DFT results

formula & space group & functional & remark & electron band mass [m_0] \\
\hline
KSnFI$_2$ & P2$_1$/m & r2SCAN+D3(BJ) & doubtful & 0.81 \\